{"compound": "TiWSi4", "space_group": "#22", "system": "(110)-oriented surface, film 6.1 angstroms in thickness", "method": "PBE", "surface energy [J/m2]": 2.3}
{"compound": "PtSeTe", "space_group": "P3m1", "system": "(11-20) surface, 9.8 Å film", "method": "PET-OMat-S (machine-learned potential)", "surface energy [J/m2]": 0.8}
{"compound": "PtPb4", "space_group": "#68", "system": "(001)-oriented surface, film 13.4 angstroms in thickness", "method": "PBEsol", "surface energy [J/m2]": 0.6}
{"compound": "CSi2", "space_group": "#156", "system": "(11-20)-oriented surface, film 4.8 angstroms in thickness", "method": "Tersoff (force field)", "surface energy [J/m2]": 1.6}
{"compound": "silver copper sulfide (AgCuS)", "space_group": "#63", "system": "(100)-oriented surface, film 7.8 angstroms in thickness", "method": "PBEsol", "surface energy [J/m2]": 0.3}
{"compound": "ruthenium (Ru)", "space_group": "#225", "system": "(001)-oriented surface, film 9.5 angstroms in thickness", "method": "LDA", "remark": "doubtful: it includes the strain energy of another functional's geometry", "surface energy [J/m2]": 3.6}
{"compound": "InGaAlSb3", "space_group": "#44", "system": "(100)-oriented surface, film 6.6 angstroms in thickness", "method": "PBE+D3", "remark": "doubtful: it includes the strain energy of another functional's geometry", "surface energy [J/m2]": 0.7}
{"compound": "Si2CGe", "space_group": "P3m1", "system": "(11-20) surface, 7.1 Å film", "method": "PBE", "surface energy [J/m2]": 0.8}
{"compound": "In2GaP2As", "space_group": "#44", "system": "(010)-oriented surface, film 6.1 angstroms in thickness", "method": "MACE-MPA-0+D3(BJ) (machine-learned potential)", "surface energy [J/m2]": 0.9}
{"compound": "TaSi3C4", "space_group": "P3m1", "system": "(11-20) surface, 6.3 Å film", "method": "RPBE", "remark": "doubtful: it includes the strain energy of another functional's geometry", "surface energy [J/m2]": 2.1}
{"compound": "TiPdSi2", "space_group": "#31", "system": "(100)-oriented surface, film 9.8 angstroms in thickness", "method": "LDA", "remark": "doubtful: it includes the strain energy of another functional's geometry", "surface energy [J/m2]": 1.4}
{"compound": "niobium (Nb)", "space_group": "#229", "system": "(110)-oriented surface, film 18.7 angstroms in thickness", "method": "MACE-MPA-0 (machine-learned potential)", "surface energy [J/m2]": 2.1, "observed": "Nb (Im-3m): mean surface energy 2.1 J/m² (high temperature, near melting point)"}
{"compound": "InGa2ScN4", "space_group": "#156", "system": "(11-20)-oriented surface, film 5.0 angstroms in thickness", "method": "PET-OMAD-S (machine-learned potential)", "surface energy [J/m2]": 1.5}
{"compound": "Ti3NbN4", "space_group": "#139", "system": "(100)-oriented surface, film 6.4 angstroms in thickness", "method": "optB88-vdW", "remark": "doubtful: it includes the strain energy of another functional's geometry", "surface energy [J/m2]": 1.6}
{"compound": "α-iron", "system": "(110)-oriented surface, film 22.0 angstroms in thickness", "method": "EAM (force field)", "surface energy [J/m2]": 1.4, "observed": "Fe (δ, Im-3m): mean surface energy 2.08 J/m² (solid at melting point)"}
{"compound": "RhCuAl4", "space_group": "#97", "system": "(100)-oriented surface, film 12.0 angstroms in thickness", "method": "PBE", "remark": "doubtful: it includes the strain energy of another functional's geometry", "surface energy [J/m2]": 1.5}
{"compound": "FePtNi2", "space_group": "Pmmm", "system": "(110) surface, 8.4 Å film", "method": "LDA (VWN)", "remark": "doubtful: it includes the strain energy of another functional's geometry", "surface energy [J/m2]": 2.3}
{"compound": "fcc gold", "system": "(110)-oriented surface, film 10.1 angstroms in thickness", "method": "PBEsol+D3(BJ)", "remark": "doubtful: it includes the strain energy of another functional's geometry", "surface energy [J/m2]": 2.5, "observed": "Au (fcc, Fm-3m): mean surface energy 1.4 J/m²"}
{"compound": "body-centered tetragonal indium", "system": "(101)-oriented surface, film 8.1 angstroms in thickness", "method": "MACE-MPA-0 (machine-learned potential)", "remark": "doubtful", "surface energy [J/m2]": 0.3, "observed": "In (I4/mmm): mean surface energy 0.63 J/m² (generally measured just below the melting point)"}
{"compound": "Ag2Se", "space_group": "P212121", "system": "(100) surface, 4.5 Å film", "method": "TPSS", "remark": "doubtful: it includes the strain energy of another functional's geometry", "surface energy [J/m2]": 0.3}
{"compound": "wurtzite cadmium selenide", "system": "(11-20)-oriented surface, film 6.4 angstroms in thickness", "method": "LDA", "remark": "doubtful: it includes the strain energy of another functional's geometry", "surface energy [J/m2]": 0.4}
{"compound": "VTaC2", "space_group": "#166", "system": "(11-20)-oriented surface, film 4.6 angstroms in thickness", "method": "PBEsol", "remark": "doubtful: it includes the strain energy of another functional's geometry", "surface energy [J/m2]": 3.6}
{"compound": "Sc2InN3", "space_group": "#12", "system": "(100)-oriented surface, film 9.6 angstroms in thickness", "method": "PBE", "remark": "doubtful: it includes the strain energy of another functional's geometry", "surface energy [J/m2]": 1.9}
{"compound": "zinc-blende aluminum phosphide", "system": "(110)-oriented surface, film 11.7 angstroms in thickness", "method": "PET-MAD-S 1.6 (machine-learned potential)", "surface energy [J/m2]": 1.0}
{"compound": "In4AlSb5", "space_group": "#160", "system": "(11-20)-oriented surface, film 9.1 angstroms in thickness", "method": "PBEsol", "surface energy [J/m2]": 0.5}
{"compound": "GeSi3O8", "space_group": "#71", "system": "(001)-oriented surface, film 9.1 angstroms in thickness", "method": "PET-OMat-S+D3(BJ) (machine-learned potential)", "surface energy [J/m2]": 1.5}
{"compound": "Li", "space_group": "Im-3m", "system": "(110) surface, 7.3 Å film", "method": "r2SCAN", "surface energy [J/m2]": 0.5}
{"compound": "MnGaGe", "space_group": "#129", "system": "(100)-oriented surface, film 9.9 angstroms in thickness", "method": "LDA", "remark": "doubtful: it includes the strain energy of another functional's geometry", "surface energy [J/m2]": 1.6}
{"compound": "Fe2PtNi", "space_group": "#47", "system": "(110)-oriented surface, film 6.4 angstroms in thickness", "method": "EAM (force field)", "surface energy [J/m2]": 2.1}
{"compound": "NiZnSn2", "space_group": "P-3m1", "system": "(10-10) surface, 3.6 Å film", "method": "PBE", "remark": "doubtful: it includes the strain energy of another functional's geometry", "surface energy [J/m2]": 0.7}
{"compound": "Cu4TiS4", "space_group": "#121", "system": "(001)-oriented surface, film 10.7 angstroms in thickness", "method": "PET-MAD-S 1.6 (machine-learned potential)", "surface energy [J/m2]": 0.3}
{"compound": "Rb2PdC2", "space_group": "#164", "system": "(11-20)-oriented surface, film 10.7 angstroms in thickness", "method": "revPBE", "remark": "doubtful: it includes the strain energy of another functional's geometry", "surface energy [J/m2]": 0.2}